Calculated properties

Compound & Symmetry & Theory & Remark & Result \\
\hline
WSe3 & Pm-3m & rVV10 & without LO-TO splitting & highest zone-center phonon frequency 213 cm⁻¹ \\
TaMo3S8 & Pmm2 & r²SCAN+D3(BJ) & - & formation energy -1.11 eV per atom \\